PET-OMat-S+D3(BJ) (machine-learned potential) predicts that Ge₃SiO₈ (space group C2/m) (+0.75% uniaxial strain along [100]) has a volume of 9.2 Å³/atom. PET-OMat-S (machine-learned potential) predicts that Si7Ge3Sn4 (space group Imm2) has a volume of 25.2 Å³/atom. DFT (PBEsol) predicts that Pt3NiGe2Si2 (space group Pm) (+1.5% biaxial strain in the (001) plane) has a volume of 15.0 Å³/atom. SevenNet-0 (machine-learned potential) gives CuCdCeO₄ (space group I4mm) a volume of 12.9 Å³/atom. PET-MAD-S 1.6 (machine-learned potential) gives Cd4SSe2Te (space group Pm) (+1.5% uniaxial strain along [010]) a volume of 29.6 Å³/atom. PET-OMat-S (machine-learned potential) predicts that MgGeN₂ (space group P3m1) (-1.6% uniaxial strain along [0001]) has a volume of 12.2 Å³/atom. PBE+D3(BJ) gives MoTiSe₄ (space group P6̄m2) (-1.5% uniaxial strain along [0001]) a volume of 20.1 Å³/atom. PET-OMat-S (machine-learned potential) gives NbTaLi₂S₆ (space group P4/m) (at 6 GPa) a volume of 18.5 Å³/atom.